First-principles data

| Compound | Case | Theory | D(E) averaged from about 0.2 eV below to about 0.2 eV above E$_{F}$ [states/eV per atom] | Average electron speed at the Fermi level [10⁵ m/s] | Melting point [K] | measured |
|---|---|---|---|---|---|---|
| face-centered cubic platinum | at 12 GPa | DFT-r2SCAN | 1.650 | 4.610 | 2194 | Pt (fcc, Fm-3m) at ambient pressure: melting point 2042 K |